First-principles data

B<sub>2</sub>H<sub>6</sub> on unpassivated, bare Rh(111), coverage 1.01 per nm², reacted: split into B2H5 (on Rh) and H (on Rh), 2 B-H bonds opened; RPBE; shortest B-Rh bond length between adsorbate and surface: 2.17 Å